Computed values

compound; symmetry; system; theory; result
PbRhCl6; R-3m; -; MS0; density of states within about 0.2 eV of the Fermi level 0.471 states/eV per atom
Cs2Mg4Se3S; Amm2; -; PBEsol; density of states within about 0.2 eV of the Fermi level 0.485 states/eV per atom
orthorhombic cobalt monosilicide (CoSi); Pnma, No. 62; ε_[010] = +0.5%, uniaxial; optB86b-vdW; density of states within about 0.2 eV of the Fermi level 0.592 states/eV per atom
trigonal ordered Sn₀.₂₅Ge₀.₁₂₅Si₀.₆₂₅; P3m1, No. 156; (0001)-plane biaxial strain: +1.6%, cell clamped out of plane; OFR2; "density of states within about 0.2 eV of the Fermi level 0.059 states/eV per atom; energy relative to the unstrained cell 5.659 meV/atom; mean in-plane stress, positive in tension 2.643 GPa"
cubic Ru₇Co; Fm3̄m, No. 225; -; LDA (VWN); density of states within about 0.2 eV of the Fermi level 0.986 states/eV per atom
cubic NiPt₇; Fm3̄m, No. 225; (001)-plane biaxial strain: +2%, cell clamped out of plane; WC; "density of states within about 0.2 eV of the Fermi level 1.793 states/eV per atom; spin polarisation near the Fermi level -27.57 %; largest spin moment on one atom 0.979 μB"
orthorhombic Cu₄BaP₂; Cmmm, No. 65; -; WC; density of states within about 0.2 eV of the Fermi level 0.365 states/eV per atom
delafossite CoPdO₂; R3̄m, No. 166; -; LDA; "density of states within about 0.2 eV of the Fermi level 0.152 states/eV per atom; mean Fermi velocity 5.578 10⁵ m/s"